DFT results

Compound  Space group  Theory  Remark  Energy of mixing from Ta3Te2 and Ta3S2 in the I4/mmm structure [meV/atom]
Ta6TeS3  Amm2  vdW-DF3-opt2  doubtful  -1.352